Calculated properties

a-SiO2 (4.1 OH/nm²), reaction O-H* + Ru(tmm)(CO)3 → O-Ru(CO)3(tmm·H)* (Ru(tmm)(CO)3 = tricarbonyl(trimethylenemethane)ruthenium) at a full inhibitor layer of (dimethylamino)trimethylsilane (bound by SiMe3(NMe2) + H* → SiC3H9* + C2H7N; 2.8 per nm²), less one molecule per cell,, 1.45 nm² cell, gas at 10 Pa
functional: transition-state theory on ωB97M-V//r²SCAN+rVV10
remark: not checked against measurements; one patch of a glass that a learned potential made; the product can fall back, so it assumes a further step that takes 1 s; the slab has a lower form; with estimated vibrations
log10 of the net rate per site in s⁻¹, ignoring competing reactions (150 °C): -13.2
log10 of the net rate per site in s⁻¹, ignoring competing reactions (250 °C): -12.0
log10 of the net rate per site in s⁻¹, ignoring competing reactions (350 °C): -12.3